First-principles data

| crystal | symmetry | method | result |
|---|---|---|---|
| YNi2GeSi | I4mm | DFT-r2SCAN | optical reflectivity R at 450 nm 39 %; optical reflectivity R at 550 nm 37 %; optical reflectivity R at 633 nm 44 %; optical reflectivity R at 650 nm 46 % |
| MnInCrS4 | Imma | DFT-r2SCAN | energy above the ground-state hull 23 meV atom⁻¹; cohesive energy 3.97 eV per atom; ρ_calc 4.10 g/cm^3 |
| C13H11ClN2O2 | P-1 | r2SCAN+rVV10 | average Bader volume of C 9.6 Å³; average Bader volume of H 5.4 Å³; average Bader volume of O 16.9 Å³; average Bader volume of N 13.7 Å³; average Bader volume of Cl 28.3 Å³ |
| FeSe3O9 | Cc | DFT-HSE06 | size of the largest magnetic moment inside any iron atomic sphere 3.47 Bohr magnetons |